Compound  Symmetry  System  Method  Result
ordered In$_{0.5}$Al$_{0.5}$P  P-4m2  B atom occupying a P lattice site (B$_{P}$)  HSE06  distance from the B atom to its nearest neighbour, Al (charge 0) 2.15 Å; displacement of the B atom from the lattice site (charge 0) 0.22 Å; distance from the B atom to its nearest neighbour, Al (charge -1) 2.12 Å; displacement of the B atom from the lattice site (charge -1) 0.11 Å; distance from the B atom to its nearest neighbour, Al (charge -2) 2.09 Å; displacement of the B atom from the lattice site (charge -2) 0.03 Å
ordered AlSb$_{0.5}$As$_{0.5}$  P-4m2  interstitial B (B$_{i}$), alloy with an ordered atomic arrangement  HSE06  distance from the B atom to its nearest neighbour, Al (charge +1) 1.99 Å; distance from the B atom to its nearest neighbour, As (charge 0) 1.91 Å; distance from the B atom to its nearest neighbour, As (charge -1) 1.96 Å